DFT results

| crystal | space group | functional | result |
|---|---|---|---|
| Na2UTi2Te6 | C2/m | r2SCAN+rVV10 | E_f -1.0 eV/atom |
| HfFeGe2 | P4/nmm | r2SCAN | absolute local spin moment on Fe including SOC 2.87 Bohr magnetons |
| Sc2NbCo5Si2 | P4/mbm | r2SCAN | shortest Co–Si bond length 2.25 Å; shortest Nb–Co bond length 2.58 Å; shortest Sc–Si bond length 2.67 Å |
| Zr2Al | I4/mcm | r2SCAN | NN Al–Al separation 2.71 Å; NN Zr–Zr separation 2.92 Å |
| Sc4SiPSe2 | P2/m | r2SCAN | imaginary part of the dielectric constant due to interband transitions at 0.5 eV 1.7; imaginary part of the dielectric constant due to interband transitions at 0.75 eV 2.7; imaginary part of the dielectric constant due to interband transitions at 1 eV 4.4; imaginary part of the dielectric constant due to interband transitions at 1.25 eV 8.1; imaginary part of the dielectric constant due to interband transitions at 1.5 eV 10; imaginary part of the dielectric constant due to interband transitions at 2 eV 13 |
| LuCoGe2 | Cmcm | r2SCAN | shortest Co–Ge bond length 2.22 Å; shortest Lu–Ge bond length 3.04 Å |
| BaHo2ZnO5 | Pnma | r2SCAN | hole effective mass along the b axis 0.58 m_0; hole effective mass along the a axis 0.95 m_0; hole mass parallel to the c-axis 11 m_0 |
| La3ZrSb5 | P63/mcm | r2SCAN+rVV10 | Zr quadrupolar coupling constant CQ (absolute value) 28.1 MHz; highest-frequency Zr NQR line 8.43 MHz |
| Mg2NiGa6 | C2/m | r2SCAN | shortest Ni–Ga bond length 2.47 Å; shortest Mg–Ga bond length 2.92 Å |
| PdAuSb | I4mm | r2SCAN | shortest Au–Sb bond length 2.74 Å; shortest Pd–Au bond length 2.84 Å |
| K6P6O18·3H2O | P21/m | r2SCAN | number of electrons in occupied 2p states per O atom 5.0; O 2p-band center vs. VBM (occupied states) -2.70 eV |
| C6H8MnN2O4S | Cmcm | r2SCAN+rVV10 | density ρ 2.17 g/cm³ |